When 2L WS<sub>2</sub> (R-type, midpoint of the AbA BcB → AbA CaC path) (stacking listed bottom to top, anions in uppercase) is calculated with r2SCAN+rVV10 (remark: not checked against measurements), the total energy relative to the AbA BcB configuration is 13.79 meV per unit cell and the perpendicular distance between facing atomic planes of neighbouring layers is 3.241 Å.